Computed values

[r2SCAN] orthorhombic NaEuGeO4 (Pnma): zz component of the Na electric-field-gradient tensor in its principal axis system = 1.05 ×10²¹ V/m², sodium electric field gradient (EFG) asymmetry parameter = 0.18, size of the Na NMR quadrupolar coupling CQ = 2.63 MHz, frequency of the uppermost Na NQR line = 1.32 MHz, zz component of the Ge electric-field-gradient tensor in its principal axis system = -5.10 ×10²¹ V/m², germanium electric field gradient (EFG) asymmetry parameter = 0.97
[r2SCAN] trigonal CaLaCu2Ga2 (P-3m1): zz component of the Ga electric-field-gradient tensor in its principal axis system = 7.34 ×10²¹ V/m², gallium electric field gradient (EFG) asymmetry parameter = 0.00, size of the Ga NMR quadrupolar coupling CQ = 30.3 MHz, frequency of the uppermost Ga NQR line = 15.2 MHz
[r2SCAN] tetragonal CrRh4Zn3 (P4/mmm): zz component of the Cr electric-field-gradient tensor in its principal axis system = 0.14 ×10²¹ V/m², chromium electric field gradient (EFG) asymmetry parameter = 0.00, size of the Cr NMR quadrupolar coupling CQ = 0.493 MHz, frequency of the uppermost Cr NQR line = 0.246 MHz, zz component of the Rh electric-field-gradient tensor in its principal axis system = 2.84 ×10²¹ V/m², rhodium electric field gradient (EFG) asymmetry parameter = 0.72
[r2SCAN] rhombohedral ordered Ba0.5Sr0.5Sn3 (R-3m): zz component of the Ba electric-field-gradient tensor in its principal axis system = 2.55 ×10²¹ V/m², barium electric field gradient (EFG) asymmetry parameter = 0.00, size of the Ba NMR quadrupolar coupling CQ = 14.6 MHz, frequency of the uppermost Ba NQR line = 7.29 MHz, zz component of the Sr electric-field-gradient tensor in its principal axis system = -0.93 ×10²¹ V/m², strontium electric field gradient (EFG) asymmetry parameter = 0.00
[r2SCAN+rVV10] triclinic C14H14O2Se (P-1): zz component of the Se electric-field-gradient tensor in its principal axis system = -39.8 ×10²¹ V/m², selenium electric field gradient (EFG) asymmetry parameter = 0.77
[r2SCAN] Sc3Cu7Zn2 (R-3m): zz component of the Zn electric-field-gradient tensor in its principal axis system = -3.50 ×10²¹ V/m², zinc electric field gradient (EFG) asymmetry parameter = 0.00, size of the Zn NMR quadrupolar coupling CQ = 10.3 MHz, frequency of the uppermost Zn NQR line = 3.10 MHz
[r2SCAN] tetragonal LuZnSn2 (P4/nmm): zz component of the Zn electric-field-gradient tensor in its principal axis system = -1.55 ×10²¹ V/m², zinc electric field gradient (EFG) asymmetry parameter = 0.00, size of the Zn NMR quadrupolar coupling CQ = 4.56 MHz, frequency of the uppermost Zn NQR line = 1.37 MHz
[r2SCAN+U] R-phase bismuth ferrite: zz component of the Bi electric-field-gradient tensor in its principal axis system = -32.8 ×10²¹ V/m², bismuth electric field gradient (EFG) asymmetry parameter = 0.00, size of the Bi NMR quadrupolar coupling CQ = 335 MHz, frequency of the uppermost Bi NQR line = 55.8 MHz, zz component of the Fe electric-field-gradient tensor in its principal axis system = 2.56 ×10²¹ V/m², iron electric field gradient (EFG) asymmetry parameter = 0.00
[r2SCAN+rVV10] orthorhombic Na2BeTe2 (Ibam): zz component of the Na electric-field-gradient tensor in its principal axis system = 0.41 ×10²¹ V/m², sodium electric field gradient (EFG) asymmetry parameter = 0.98, size of the Na NMR quadrupolar coupling CQ = 1.03 MHz, frequency of the uppermost Na NQR line = 0.589 MHz, zz component of the Be electric-field-gradient tensor in its principal axis system = 0.045 ×10²¹ V/m², beryllium electric field gradient (EFG) asymmetry parameter = 0.73
[r2SCAN] LaRuZn4 (Pmma): zz component of the La electric-field-gradient tensor in its principal axis system = 17.0 ×10²¹ V/m², lanthanum electric field gradient (EFG) asymmetry parameter = 0.17, size of the La NMR quadrupolar coupling CQ = 84.8 MHz, frequency of the uppermost La NQR line = 18.1 MHz, zz component of the Ru electric-field-gradient tensor in its principal axis system = 12.5 ×10²¹ V/m², ruthenium electric field gradient (EFG) asymmetry parameter = 0.64
[r2SCAN] trigonal Ca2Au6Sn (P-3m1): zz component of the Ca electric-field-gradient tensor in its principal axis system = -1.48 ×10²¹ V/m², calcium electric field gradient (EFG) asymmetry parameter = 0.00, size of the Ca NMR quadrupolar coupling CQ = 1.46 MHz, frequency of the uppermost Ca NQR line = 0.312 MHz, zz component of the Sn electric-field-gradient tensor in its principal axis system = 1.44 ×10²¹ V/m², tin electric field gradient (EFG) asymmetry parameter = 0.00
[r2SCAN] hexagonal La3NiFeS7 (P63): zz component of the La electric-field-gradient tensor in its principal axis system = 10.9 ×10²¹ V/m², lanthanum electric field gradient (EFG) asymmetry parameter = 0.89, size of the La NMR quadrupolar coupling CQ = 54.5 MHz, frequency of the uppermost La NQR line = 10.7 MHz, zz component of the Ni electric-field-gradient tensor in its principal axis system = 1.28 ×10²¹ V/m², nickel electric field gradient (EFG) asymmetry parameter = 0.00